Simulation summary

rev-vdW-DF2 gives CH3Cl(a) → CH3(a) + Cl(a) on Al3Sc(111)-Al/Sc a d(C–Cl) at the transition state for the bond being cleaved of 2.38 angstrom, a ν‡ (magnitude of the imaginary frequency, fixed slab) of 289 1/cm, a net Bader charge of the adsorbate at the transition state of -0.59 e and a zero-point energy contribution to the forward activation barrier of -0.11 eV.

rev-vdW-DF2 gives the reaction CH3Cl* → CH3* + Cl* on Al-terminated RuAl(100) a d(C–Cl) at the transition state for the bond being cleaved of 2.27 angstrom, a ν‡ (magnitude of the imaginary frequency, fixed slab) of 295 1/cm, a net Bader charge of the adsorbate at the transition state of -0.58 e and a zero-point energy contribution to the forward activation barrier of -0.10 eV.

rev-vdW-DF2 predicts that bond scission in CH3Cl* yielding CH3* + Cl* on Si-terminated TiSi(210) (axes chosen so that b < c < a) has a d(C–Cl) at the transition state for the bond being cleaved of 2.46 angstrom, a ν‡ (magnitude of the imaginary frequency, fixed slab) of 333 1/cm, a net Bader charge of the adsorbate at the transition state of -0.43 e and a zero-point energy contribution to the forward activation barrier of -0.10 eV.

rev-vdW-DF2 gives CH3Cl* → CH3* + Cl* on Rh(111) a d(C–Cl) at the transition state for the bond being cleaved of 2.41 angstrom, a ν‡ (magnitude of the imaginary frequency, fixed slab) of 364 1/cm, a net Bader charge of the adsorbate at the transition state of -0.19 e and a zero-point energy contribution to the forward activation barrier of -0.11 eV.